Calculations on LaIn₂O₄ in Cmcm with HSE yield a calculated band gap of 0.00 eV.